DFT results

MgCd2Te3 (space group #9) (+0.5% uniaxial strain along [010]) was studied in PBEsol, where its CBM effective mass equals 0.10 mₑ.

Within LDA, Al6Se5S (space group #156) is found to have a CBM effective mass of 0.48 mₑ.